First-principles data

crystal & system & functional & θ_max(C–W–P) [°] \\
\hline
gaseous W(CO)5(PH3) & name: pentacarbonyl(phosphine)tungsten & ωB97X-D3(BJ) & 180 \\
gaseous W(CO)4(PF3) & name: tetracarbonyl(trifluorophosphine)tungsten & ωB97X-D3(BJ) & 175 \\